Compound	Symmetry	Case	Theory	Remark	Result
bare (0001) surface of α-Al2O3	-	ordered monolayer of the thiol C11H22S (R-SH → RS* + H*, R = undec-10-enyl, H* on a surface anion), 2.56 molecules/nm², 1 per cell	r2SCAN+rVV10 on rev-vdW-DF2 geometries	not checked against measurements	monolayer formation energy per molecule from the uncoated substrate and the vapor (negative values favorable) -2.40 eV
molybdenum monophosphide (MoP)	P-6m2	vacancy-mediated migration of Co, P-site substitutional–vacancy pair, vacancy also on the P site	PBEsol on r2SCAN geometries	-	Co magnetic moment in the lowest-energy configuration 0.82 μ_B
rutile-based superlattice of TiO2 and SiO2 layered parallel to the (110) plane	-	1 and 1 cation planes in turn, stress-free, space group Pmm2	HSE06 on r2SCAN+rVV10 geometries	not checked against measurements	calculated VBM–CBM gap 3.0 eV
amorphous InGaZnO4 of low density (5.53 g/cm³)	-	O atom (bonded to 1 In, 1 Ga and 1 Zn; to 2 In, 1 Ga and 1 Zn without the defect; 2.95 Å from the defect) at an O vacancy (charge +2; the missing O was bonded to 1 In and 2 Ga; nearest metals In at 2.3 Å, Ga at 2.5 Å, Zn at 2.9 Å, Ga at 3.1 Å and Ga at 3.5 Å)	r2SCAN meta-GGA	such values missed their lab check; a learned potential made the glass	¹⁷O quadrupole coupling constant (C_Q) 3.98 MHz; η_Q 0.29
H-modified Si(100) (3.4 H atoms/nm² added to the clean p(2×2) buckled-dimer surface)	-	recoil ejection of SiH from the surface, one run with SiH recoiling as a unit at an initial 9.649 eV along the outward normal, bound to the surface by 3 Si–Si bonds, its Si starting 1.39 Å below the uppermost atom, 1.18 nm² supercell at 0 K	r2SCAN molecular dynamics	-	SiH displacement along the outward normal at t = 6.85 fs 0.54 angstrom; SiH displacement along the outward normal at t = 14.2 fs 1.05 angstrom; SiH displacement along the outward normal at t = 22.88 fs 1.56 angstrom; SiH displacement along the outward normal at t = 32.7 fs 2.03 angstrom; SiH displacement along the outward normal at t = 44.52 fs 2.51 angstrom; SiH displacement along the outward normal at t = 59.79 fs 3.04 angstrom
gallium mononitride (GaN)	P63mc	wurtzite, under hydrostatic tensile stress	r2SCAN meta-GGA	-	σ_hyd (tensile, mean linear strain 12%) 31.0 GPa; σ_hyd (tensile, mean linear strain 12.5%) 31.0 GPa
bixbyite yttrium(III) oxide	-	interstitial Ta atom (Ta_i)	r2SCAN with HSE06 band edges	a lower state may be missing	max. stable charge state q 5 e; lowest stable charge state -1 e
SiH3OH* on Mo(110)	-	-	detailed balance with unit sticking on r2SCAN+rVV10//rev-vdW-DF2	the same calculation in rev-vdW-DF2 missed its lab check on binding energies; some starts fell apart, so it may be short-lived	base-10 logarithm of the desorption rate constant in s⁻¹ at 200 °C -14.1; base-10 logarithm of the desorption rate constant in s⁻¹ at 300 °C -8.7; base-10 logarithm of the desorption rate constant in s⁻¹ at 400 °C -4.9
AlN(0001), with three F for every four top Al atoms	-	reaction AlCl* + F* + SiCl4(g) → AlCl2* + SiFCl3(g) at a top Al atom (originally bonded to 3 N and 3 F), 1.33 nm² cell	HSE06-D3(BJ)//r2SCAN+rVV10	not checked against measurements; the polar slab has an unscreened field	reaction energy of ligand uptake -0.73 eV
substitutional B at a lattice site 2.2 Å below the stepped Ir(211) surface	-	optimized geometry has B off its nominal site	rev-vdW-DF2	this method missed its lab check on pure metals; metastable, as the impurity lies over 1 eV lower away from the site	substitutional impurity formation energy (μ_B set by gaseous BH3 minus 3/2 H2, μ_Ir by bulk solid Ir) -0.07 eV; energy change on moving the impurity to this site from an equivalent site 4.6 Å below the surface -0.71 eV
low quartz (silicon(IV) oxide)	-	B–Ge complex (BSi–GeSi), +1 charge state, S = 1, near-C1 symmetry	r2SCAN on HSE06 geometries	HSE06, which gave the structure, may spread the hole too far	summed spin population Σρ(B) -0.03 electrons; summed spin population Σρ(Ge) 0.00 electrons; summed spin population Σρ(O) 2.06 electrons; summed spin population Σρ(Si) -0.02 electrons
β-Si3N4	P63/m	Hg on Si's site, in its lowest form at each charge	DD-r2SCAN	not checked against measurements	trace of the relaxation volume tensor for q = -1, E_F at the VBM 15.2 Å³; relaxation volume at charge -1, Fermi level at the bottom of the conduction band 13.0 Å³
titanium(III) nitride (TiN)	Fm-3m	freestanding (111) thin film (t = 0.37 nm), 3-layer slab, Ti-terminated on both sides	r2SCAN meta-GGA	magnetic here, unlike the bulk, perhaps spuriously	separation of atomic planes 1 and 2 from the top after relaxation 1.144 angstrom; separation of atomic planes 2 and 3 from the top after relaxation 1.144 angstrom
interstitial H near the interface of pseudomorphic Ge on Si(001)	-	2.7 Å into the Si from interface 1, bonded to 1 Ge + 1 Si at charge +1, bonded to 1 Si at charge -1	HISS	one site in one model; one charge is only metastable; its depth differs with its charge; the same calculation in HSE06 missed its lab check	defect level (+1/-1) above E_V of germanium -0.04 eV
amorphous mixed oxide of indium, gallium and zinc in the atomic proportions 2:1:1	-	In atom (neighbours O at 2.10, 2.15, 2.19, 2.38 and 2.56 Å; H at 1.90 Å; nearest metal In at 3.02 Å; 1.9 Å from the defect) at interstitial H (charge -1; as H on metal; nearest metals In at 1.9 Å, In at 2.0 Å, Ga at 3.2 Å, Ga at 3.3 Å and In at 3.3 Å)	LAK ΔSCF on r2SCAN geometries	not checked against measurements; a learned potential made the glass; usually not the lowest form at this charge; without the cell's charged background, about 0.2 eV higher per unit of positive charge	ΔBE(In 3d) relative to the In mean in the defect-free film 0.28 eV
B3 aluminium antimonide	-	substitutional O on the Sb site (OSb)	G₀W₀@r2SCAN + r2SCAN+rVV10 relaxation energies	spin-orbit coupling matters here, and is left out; a charge may not be stable; not converged with the cell's size; not checked against measurements	(+/0) thermodynamic transition level above the valence band edge 0.83 eV
O-precovered Ru(0001) (0.25 ML, hcp sites, 2×2)	-	Cl atom (bonded to 3 Ru of the surface; one of 2 alike) of reacted GaCl3 (split into ClGa (on Ru) and 2 × Cl (on Ru)), adsorbed at a surface density of 0.99 × 10¹⁴ per cm²	RPBE ΔSCF on r2SCAN+rVV10 geometries	its lab check passed, but had no case like this; other products may be lower	Fermi-referenced Cl 2p3/2 XPS binding energy calibrated to a single measured peak 198.70 eV
amorphous mixed oxide of indium, gallium and zinc in the atomic proportions 2:1:2	-	In atom (with a share of the trapped electrons; neighbours O at 2.17, 2.17, 2.37, 2.47 and 2.56 Å; nearest metal In at 2.79 Å; 3.9 Å from the defect) at an O vacancy holding one H (charge -1; as H on metal; the missing O was bonded to 1 In, 1 Ga and 1 Zn; nearest metals Ga at 1.9 Å, Zn at 1.9 Å, In at 2.2 Å, In at 3.5 Å and Ga at 3.5 Å)	r2SCAN meta-GGA	such values missed their lab check, which had only other elements; a learned potential made the glass; it may ionize in a larger cell; metals trap two of the electrons, and in HSE06 such forms are almost never as stable as charge +1	¹¹⁵In quadrupolar coupling constant C_Q -339 MHz; η_Q 0.61
scandium trialuminide (Al3Sc)	Pm-3m	substitutional Ag on the Sc site (AgSc), chemical potentials bounded by the elemental phases or spontaneous vacancy formation, competing compounds not considered	RPBE on r2SCAN geometries	not checked against measurements	E_sol(Ag), Al-rich, μ_Ag = E_bulk(Ag) 0.85 eV; E_sol(Ag), Sc-rich, μ_Ag = E_bulk(Ag) 2.60 eV
clean W(110)	-	reaction GeH4 → GeH3* + H* (dissociative adsorption), in-plane supercell area 1.13 nm²	r2SCAN+rVV10	not checked against measurements; other bonds change too	energy change on going from the separated reactants to the product -4.78 eV
Ni4La3Si4	Immm	crystal structure from r²SCAN, cell edges a, b, c in order of increasing length	LAK	-	v_F (Fermi-surface average) 3.55 ×10⁵ m/s
decomposition CH3C(CH)O* → CH3C(C)O* + H* over MnP-structured RhSi (011), Si termination, axes b < a < c	-	-	harmonic transition-state theory on optB88-vdW//rev-vdW-DF2	the same calculation in rev-vdW-DF2 missed its lab check on barriers	log10 of the forward rate constant in s⁻¹ at 200 °C -1.0; log10 of the forward rate constant in s⁻¹ at 300 °C 1.5; log10 of the forward rate constant in s⁻¹ at 400 °C 3.3; log₁₀(k_−1/s⁻¹), reverse step, per site with θ = 1 for each reacting adsorbate, T = 300 °C 7.5
polar orthorhombic (Pca21) HfO2 with La on 6.25% of the cation sites and compensating vacancies on 1.56% of the O sites	-	one Hf30La2O63 quasi-random supercell as a single-domain (111) film, equibiaxial strain of -3%, Voigt axes set with 1 on the long axis and 3 on the polarization vector counted from the fluorite structure	DFT-LDA	not checked against measurements	d33,f (clamped film, out-of-plane) -6.08 pm/V
Al(C2H5)2Cl on Al-terminated RuAl(100)	-	-	rev-vdW-DF2	this method missed its lab check on binding energies	harmonic free energy of adsorption at 10 Pa and 200 °C -0.48 eV; harmonic free energy of adsorption at 10 Pa and 300 °C -0.18 eV; harmonic free energy of adsorption at 10 Pa and 400 °C 0.11 eV